Computed values

At the PBEsol on HSE06 geometries level, Mn on Ga's site next to a vacancy of Ga in wurtzite GaN (P63mc) (charge -3, spin 2, about Cs symmetry, nucleus: Ga with 4 N at 1.90 to 1.95 Å, 3.23 Å from the atom with the most spin) (remark: may be spin-contaminated) shows a ⁶⁹Ga quadrupole coupling constant of -10.7 MHz and a net unpaired spin inside the atomic Voronoi polyhedron of 0.013 electrons. At the HSE06 level, Os on Ga's site in beta-Ga2O3 (C2/m) (charge +2, spin 3/2, on the Ga site with 6 O at a mean 2.00 Å, about Cs symmetry, nucleus: Ga with 6 O at 1.90 to 2.19 Å, 3.14 Å from the atom with the most spin, mean of 2 alike) (remark: the sign means little, as η is near 1) shows a ⁶⁹Ga quadrupole coupling constant of -14.9 MHz and an asymmetry parameter of the electric-field-gradient (EFG) tensor of 0.97.